DFT results

DFT (PBE) gives a neutral As-on-In antisite (site 2 of 2) in InGaAs2 [R3m] (32-atom cell) a calculated HOMO-LUMO gap of 0.000 eV.